DFT results

crystal & symmetry & method & remark & bulk over shear modulus & longitudinal sound speed [km/s] & transverse sound speed [km/s] & mean sound speed [km/s] & Debye temperature [K] & minimum lattice thermal conductivity [W/(m K)] \\
\hline
barium indium oxide (Ba2In2O5) & P4/mmm & r2SCAN & - & 2.85 & 4.92 & 2.41 & 2.70 & 316 & 0.84 \\
TaW2MnB4 & Pmm2 & r2SCAN & metallic, and in good metals electrons carry most of the heat & 1.45 & 6.62 & 3.97 & 4.39 & 603 & 1.7 \\
ordered Hf0.5Zr0.5Ga & I4_1md & r2SCAN & metallic, and in good metals electrons carry most of the heat & 1.51 & 5.17 & 3.07 & 3.40 & 380 & 0.89 \\
BaSrMnS3 & Pnma & r2SCAN+rVV10 & - & 1.78 & 4.67 & 2.65 & 2.95 & 299 & 0.64 \\
Rb3HTe & Pm-3m & r2SCAN+rVV10 & - & 1.36 & 2.90 & 1.77 & 1.95 & 179 & 0.34 \\
BaAg10Zn2 & Fmmm & r2SCAN & metallic, and in good metals electrons carry most of the heat & 3.92 & 3.38 & 1.48 & 1.67 & 185 & 0.49 \\
Rh2SnSb & P2_1/m & r2SCAN & metallic, and in good metals electrons carry most of the heat & 2.15 & 4.84 & 2.59 & 2.90 & 326 & 0.80 \\
ScMgRhCu & F-43m & r2SCAN & metallic, and in good metals electrons carry most of the heat & 3.26 & 5.02 & 2.34 & 2.64 & 312 & 0.85 \\